{"compound": "CoRhNi4Zn2C2", "space_group": "I4/mmm", "method": "HSE06", "computed Eg [eV]": 0.00}
{"compound": "Mn3NP", "space_group": "No. 63", "method": "PBEsol", "computed Eg [eV]": 0.00}
{"compound": "Hf2N2Se", "space_group": "No. 194", "method": "mBJ", "computed Eg [eV]": 1.48}
{"compound": "Mg3SnSi2O8", "space_group": "C2/m", "system": "-2% biaxial strain in the (100) plane", "method": "mTASK", "computed Eg [eV]": 3.56}
{"compound": "Cs2SnCl2At2", "space_group": "No. 139", "system": "pressure: 1 GPa", "method": "r2SCAN", "computed Eg [eV]": 1.61}
{"compound": "Rh4CuZnGa2", "space_group": "P4/mmm", "system": "P4/mmm order with 33% unlike pairs", "method": "r2SCAN", "computed Eg [eV]": 0.00}
{"compound": "CIN", "space_group": "No. 160", "method": "HSE06+D3", "computed Eg [eV]": 5.78}
{"compound": "MoSnS2Se2", "space_group": "No. 12", "system": "using the HfSnS2Se2 cell parameters", "method": "HSE06", "computed Eg [eV]": 0.00}